PBEsol+DMFT gives the (110) Ti$_2$FeIr surface in Fm-3m (slab thickness = 6.4 Å) a largest lasting moment of a d shell in the paramagnet of 0.509 μB, a largest instantaneous moment of a d shell of 1.834 μB and a mass enhancement of the quasiparticles of 1.352.

HSE06 gives a Fe dopant on a Mg site in lithium niobate-type MgTiO$_3$ (1/8 substitution) (remark: doubtful) a calculated widest gap near the Fermi level of 2.155 eV. As measured, undoped MgTiO3 (R-3) has a band gap of 3.7 eV (298 K).

HSE12s gives Ti$_4$CuNi in P4/mmm a volume of 14.9 Å³/atom.

PBEsol predicts that W substituting for Sn in A15 Nb3Sn in Pm-3n (1 in 8) has a density of states within about 0.4 eV of the Fermi level of 1.024 states/eV per atom.

HSE06 gives a neutral B-on-P antisite in B2NP in P-4m2 (64-atom cell) a mean outward shift of the defect site's first shell of neighbours of -0.121 Å and a largest shift of a host atom of 0.230 Å.

PBEsol gives Y$_2$Rh$_4$AlGe$_3$ in P-4m2 a bulk modulus of 152 GPa.

MS0 predicts that InGa$_3$AlP$_4$Sb in Pm (remark: doubtful: it includes the strain energy of another functional's geometry) has a formation energy of -0.36 eV/atom.

optB88-vdW predicts that TaNbN in P-3m1 has a density of states within about 0.4 eV of the Fermi level of 0.446 states/eV per atom.

r²SCAN predicts that a (001) film of Au2Ga5 (about 10 Å thick (on the ordered crystal's own axes), with Ag for the outermost Au) has a density of states within about 0.2 eV of the Fermi level of 0.317 states/eV per atom.

PBEsol predicts that Fe$_7$GaAl$_4$ in P-3m1 has a formation energy of -0.23 eV/atom.

AM05 predicts that Bi substituting for Hg (next to 2 Se and 2 Te) in Cd2Hg2Se3Te in P1 (1 in 8) (remark: doubtful: it includes the strain energy of another functional's geometry) has a substitution energy of 0.96 eV.

r²SCAN gives the (110) ordered Ga$_{0.2}$Al$_{0.8}$N surface in I4/m (slab thickness = 4.6 Å) an electron affinity of 3.44 eV.